SiO2 (amorphous, Si-CH3 coverage 4.1 nm⁻²), O atom (in OH; bonded to H, and to C of the surface; donating an H bond to O) of reacted O3 (split into CH3O (with CH3 from the slab, with no bond to the surface) and O2 (on C and Si)), 0.69 nm⁻² coverage
functional: r2SCAN ΔSCF on r2SCAN+rVV10 geometries
remark: its lab check passed, but had no case like this; one small patch, and a learned potential made the glass; other products may be lower
O 1s core-electron binding energy (CEBE) from the adsorbate-free substrate's vacuum level on a scale anchored to one measured line: 538.24 eV
ΔBE(O 1s) vs. the substrate peak: 0.91 eV
initial-state contribution to the substrate-referenced oxygen 1s binding-energy shift: 0.22 eV
final-state relaxation term in BE(O 1s) − BE(substrate O 1s): 0.69 eV

pre-reaction complex of the gas-phase ligand exchange MoF6 + SiH3N(CH3)2 → Mo(N(CH3)2)F5 + SiH3F, total electron spin 0
functional: r2SCAN-D4//ωB97X-D3(BJ)
remark: not checked against measurements
ΔH(298 K) relative to separated reactants: -37.5 kJ/mol

O vacancy with added F near the amorphous SiO2/amorphous InGaZnO4 interface, in the amorphous InGaZnO4, 1.2 Å away from interface 2
functional: r2SCAN meta-GGA
remark: one site in one model; not checked against measurements
detachment energy of fluorine as a free atom, with the charge state staying at +1: 5.89 eV
dissociation energy for release of a free F atom, EF = E_CBM of a-InGaZnO4: 5.34 eV

gas-phase dissociative electron attachment e⁻ + Ru(EtCp) → Ru + EtCp⁻
functional: CCSD(T)//ωB97X-D3(BJ)
remark: not checked against measurements; some of this molecule's thresholds have a large triples correction; an atom's spin-orbit lowering may be too small
minimum energy thermochemically required for the reaction at 0 K: 1.70 eV